- α-quartz silicon(IV) oxide (P3221), Pb on the Si site (PbSi), charge +1, spin 1/2, about C1 symmetry, nucleus: O with 1 Si at 1.70 Å and 1 Pb at 2.21 Å, with the most spin: hybrid DFT (HSE06) (remark: HSE06, which gave the structure, may spread the hole too far) a_iso(¹⁷O) -46.2 MHz, electron–nuclear dipolar coupling constant T for ¹⁷O (A∥ = A_iso + 2T) -125 MHz, ¹⁷O quadrupolar coupling constant C_Q -12.8 MHz, asymmetry parameter η 0.55, integrated spin magnetization in the atom's Voronoi volume 0.843 electrons, net s-electron spin within the atom's projector augmented-wave sphere 0.012 electrons